Calculated properties

crystal & symmetry & case & method & remark & result \\
\hline
Al(CH3CH(CH2)CH3)2F adsorbed on Al/Rh-terminated RhAl(110) & - & - & RPBE//rev-vdW-DF2 & the same calculation in rev-vdW-DF2 missed its lab check & adsorption energy (negative if bound) -0.33 eV; formation energy (against Al(s), CH4(g), HF(g) and H2(g)) 4.71 eV \\
clean Mo(110) & - & O atom (bonded to C and Si, and to Mo of the surface; one of 2 alike) of intact adsorbed Si(OEt)4, θ = 0.89 nm⁻² & RPBE ΔSCF on r2SCAN+rVV10 geometries & not checked against measurements; partly dissociated, with a bond stretched by over 18% & core-level O 1s binding-energy shift (relative to O bonded to C and Si in gaseous Si(OEt)4, after adding the adsorbate-free surface's work function) -1.05 eV \\
BN (boron nitride) & F$\bar{4}$3m & Mg interstitial (Mg$_{\mathrm{i}}$) & r2SCAN with HSE06 band edges & a lower state may be missing; the host's gap may be too narrow & transition level above valence band (+2/+1) 3.63 eV; transition level below conduction band (+2/+1) 2.16 eV; transition level above valence band (+1/0) 4.42 eV; transition level below conduction band (+1/0) 1.37 eV \\
amorphous In-Ga oxide (In:Ga = 1:1) & - & O atom (bonded to 2 In and 1 Ga; 2.82 Å from the defect) at an O vacancy (charge 0; the missing O was bonded to 3 Ga; nearest metals Ga at 1.5 Å, Ga at 1.7 Å, Ga at 2.5 Å, In at 3.0 Å and Ga at 3.3 Å) & r²SCAN & such values missed their lab check; a learned potential made the glass; the sign means little, as η is near 1 & quadrupole coupling C_Q of ¹⁷O -4.66 MHz; field-gradient asymmetry η 0.97 \\
gas-phase DI process e⁻ + ZrCl(OH) → 2e⁻ + ZrCl⁺ + OH & - & - & ωB97M-V//ωB97X-D3(BJ) & not checked against measurements; a ground state's spin is unsure & thermochemical threshold energy at 0 K 12.19 eV \\
clean Ru(0001) & - & band of the antisymmetric deformation of CH3 bonded to N (mixed with the umbrella of CH3 bonded to N; the higher in wavenumber of 2 such; 15 modes per cell) at the reacting site after the step Hf(NMe2)4 → Hf(NMe2)3* + NMe2*, simulation cell of 1.0 nm² & GGA-PBEsol & such values missed their lab check in r2SCAN+rVV10; the product may have lower forms & harmonic wavenumber (intensity-weighted mean) 1408 cm-1 \\
WC & P-6m2 & Na migration by the vacancy mechanism, on W's site, paired with a vacancy of W, rich limits set by the pure elements or spontaneous vacancies, ignoring other compounds & optB86b-vdW on r2SCAN geometries & the same calculation in r2SCAN missed its lab check; may not be converged with the cell's size; diffusion in real samples may be far faster & activation energy of diffusion with equilibrium vacancies (W-rich) 9.19 eV; activation energy of diffusion with equilibrium vacancies (C-rich) 8.70 eV \\
electron-impact ion-pair formation from gas-phase PH(OH) giving P(OH)⁺ and H⁻ & - & - & ωB97M-V//ωB97X-D3(BJ) & not checked against measurements & thermochemical threshold energy at 0 K 10.66 eV \\
dissociative (e,2e) reaction of gas-phase ZrHCl$_3$ leading to neutral ZrCl$_3$ and the H⁺ ion & - & - & r2SCAN-D4//ωB97X-D3(BJ) & not checked against measurements & thermochemical threshold energy at 0 K 16.45 eV \\
zircon-type hafnium silicate & - & N atom occupying an O lattice site adjacent to an O vacancy (N$_{\mathrm{O}}$–V$_{\mathrm{O}}$), charge +2, spin 1/2, about Cs symmetry, nucleus: O with 1 Si at 1.63 Å and 2 Hf at 2.14 to 2.19 Å, 2.95 Å from the atom with the most spin, mean of 2 alike & DD-PBE0 on HSE06 geometries & - & isotropic ¹⁷O hyperfine coupling a -1.42 MHz; axial ¹⁷O hyperfine coupling b (A∥ = a + 2b) -1.15 MHz; net spin on the atom (in its Voronoi cell) 0.005 electrons \\
isolated Mo_ad on pseudomorphic Mo_2ML/Ta(110) & - & - & RPBE & the same calculation in r2SCAN+rVV10 missed its lab check on metal adatoms; the added element's arrangement is assumed & adsorption energy from the free atom (negative if bound) -4.484 eV \\
AlEt3 adsorbed on hydroxylated monoclinic ZrO2(-111), with 4.5 bridging OH per nm² & - & molecularly adsorbed at 0.75 per nm² & RPBE-D3//r2SCAN+rVV10 & not checked against measurements; counts from the monomer, though the vapour can be largely dimers; a bond of the surface opens & adsorption energy (negative if bound) -1.92 eV \\
B2 RuAl & Pm-3m & - & GGA-PBEsol & not checked against measurements & product ρλ of resistivity and mean free path (constant mean free path) 5.53 ×10⁻¹⁶ Ω m² \\
Ge (germanium) & Fd$\bar{3}$m & oxygen interstitial at the 90° Shockley partial, Burgers vector 1/6⟨112⟩, line along ⟨110⟩, glide plane (111), core structure: glide set, with the double-period reconstruction, one defect per 16.1 Å of line & HSE06 on r2SCAN geometries & the same calculation in r2SCAN missed its lab check in Si; an electronic state is unsure & binding energy to the dislocation (positive if they attract, charge 0) 0.98 eV \\
gaseous InCl3(AsH3) & - & name: (arsine)trichloroindium & ωB97M-V//ωB97X-D3(BJ) & not checked against measurements & vertical ionization energy 10.93 eV; vertical electron affinity 0.43 eV; adiabatic electron affinity (the anion is in loosely held pieces) 2.01 eV; anion vertical detachment energy (the anion is in loosely held pieces) 3.49 eV \\
an O vacancy near the interface of SiO2 on Si(001) & - & 0.0 Å into the Si from interface 1, total charge 0, reaction: Si-Si + H2 → Si-H + H-Si & r²SCAN & one path at one site in one model; the products have a lower arrangement; not checked against measurements & reverse barrier 1.64 eV \\
Si in place of one Mo atom 2.4 Å below the Si-terminated hexagonal MoSi2(10-11) surface & - & - & r2SCAN+rVV10 on rescaled rev-vdW-DF2 geometries & the same calculation in rev-vdW-DF2 missed its lab check on pure metals & substitution energy (Si taken from solid Si, Mo returned to solid Mo) 3.48 eV; segregation energy (from the like site 4.6 Å deep, negative if this site is favored) -1.09 eV \\
bare a-InGaZnO$_4$ surface & - & surface Zn atom (bonded to 3 O, and to N of the adsorbate; 1.5 Å below the adsorbate-free surface's top heavy atom) beside intact adsorbed SiH3(NMe2), θ = 0.86 nm⁻² & PBEsol ΔSCF on r2SCAN+rVV10 geometries & its lab check passed, but had no case like this; one small patch, and a learned potential made the glass; at best metastable, as a reacted form is lower & core-level Zn 2p3/2 binding-energy shift (relative to the substrate's own line) 0.19 eV \\
a-InZnO (In:Zn = 1:3) & - & O atom (neighbours Zn at 1.98 Å (which has 4 O), In at 2.10 Å (5 O), In at 2.13 Å (5 O), In at 2.40 Å (6 O)), sample 1, generated by quenching, no defect introduced, smeared by 1 eV, energy axis anchored to the peak position measured for ZnO & r2SCAN with a full core hole & not checked against measurements; a learned potential made the glass & peak cross-section of the O K-edge absorption (the only peak) 1.28 Mb \\
ferroelectric o-phase (Pca21) ZrO$_2$ (001) layer between two grounded Ir (111) contacts & - & 8-cation-layer monodomain film, abrupt interfaces, face-centered cubic iridium strained to match, cubic fluorite as the polarization reference & r2SCAN+rVV10 & not checked against measurements & lower principal strain of the electrode to fit the film (positive if tensile) -6.2 %; higher principal strain of the electrode to fit the film (positive if tensile) 2.4 % \\
Hf$_{0.5}$Zr$_{0.5}$O$_2$:Ca (Pca2₁, 3.12% cation-site substitution, 1.56% of O sites vacant for charge balance) & - & no applied stress, one quasirandom Zr$_{16}$Hf$_{15}$CaO$_{63}$ supercell, single-domain homogeneous reversal by way of the T phase (P4_2/nmc) & r2SCAN+rVV10 & - & mean travel of the anions relative to the cations 0.530 Å; effective charge of an anion over its travel -1.96 e \\
β-Si3N4(0001) with 6.0 NH2 and 6.0 NH per nm² & - & etch step (*N)SnF3 + H2O(g) → *NH + SnF3(OH)(g) (H2O breaking the last Sn-N back bond; once the site has reacted with 2 HF; Sn in place of the reacting Si atom; the site also has a dative bond to *NH; the site also has a dative bond to *NH2), 1.50 nm² cell & r2SCAN+rVV10 & - & highest occupied level of the slab (before the step, relative to vacuum) -5.31 eV; lowest unoccupied level of the slab (before the step, relative to vacuum) -1.22 eV; highest occupied level of the slab (after the step, with any gaseous product gone, relative to vacuum) -4.43 eV; lowest unoccupied level of the slab (after the step, with any gaseous product gone, relative to vacuum) -0.61 eV \\
ScAl7N8 & Cm & interstitial O, an ordered alloy & r²SCAN & - & distance from the O atom to its nearest neighbour, N (charge +1) 1.39 Å; distance from the O atom to its nearest neighbour, N (charge 0) 1.50 Å; distance from the O atom to its nearest neighbour, Al (charge -2) 1.84 Å \\
GaN (gallium nitride) & - & Ga on the N site (Ga$_{\mathrm{N}}$), charge 0, spin 1, about C3v symmetry, nucleus: Ga with 3 N at 1.96 to 1.97 Å and 1 Ga at 2.22 Å, 2.22 Å from the atom with the most spin & DD-PBE0 on HSE06 geometries & - & quadrupole coupling eQVzz/h of ⁶⁹Ga -23.6 MHz; net spin on the atom (in its Voronoi cell) 0.007 electrons \\